Simulation summary

We ran PET-OMat-S (machine-learned potential) on Rb2LiBi (No. 63) ((001)-plane biaxial strain: -1%) (remark: without LO-TO splitting) and found that its highest optical phonon frequency at Γ is 396 cm^-1.